Computed values

Task: estimate the PBE result for La2PdSiO6 [P4/mmm].
Answer: formation energy from the elements -2.34 eV/atom